Simulation summary

## triclinic Ga4ZnMg3 (P-1, no. 2), neutral antisite magnesium on the gallium sublattice, 32-atom supercell, referenced to the pure elements
PBEsol results
E_f: 0.19 eV

## orthorhombic Zn5Hg2Se7 (Imm2, no. 44), aluminum atom occupying a mercury lattice site, 1/4 substitution
MACE-MPA-0 (machine-learned potential) results
energy of substitution: -0.83 eV

## rhombohedral Al4Ni2RhIr (11-20) surface (R-3m, no. 166), film thickness 6.2 Å
r²SCAN results
density of electronic states g(E) within roughly 0.2 eV on either side of the Fermi level: 0.445 states/eV per atom

## rhombohedral SnPd2Sc2 (0001) surface (R-3m, no. 166), film thickness 4.9 Å
r2SCAN+SOC results
work function: 3.00 eV

## orthorhombic AlAu2Pd3 (Cmmm, no. 65), zinc atom occupying a palladium lattice site (13-fold site), 8.33% Zn substitution
r2SCAN+SOC results
density of electronic states g(E) within roughly 0.4 eV on either side of the Fermi level: 0.289 states/eV per atom

## monoclinic Ga2TeS (C2/m, no. 12), freestanding sheet, number of layers: 1
rVV10 results
ΔHf: -0.44 eV atom⁻¹

## tetragonal BiCdBaF (100) surface (P4/nmm, no. 129), film thickness 9.3 Å
r²SCAN results
calculated band gap Eg: 0.79 eV

## Ta5Co (C2/m), (100) surface, 19.2 Å film
r²SCAN results
remark: doubtful: the cells may be in different spin or electronic states, so their differences needn't come from the stated change
density of electronic states g(E) within roughly 0.2 eV on either side of the Fermi level: 0.897 states/eV per atom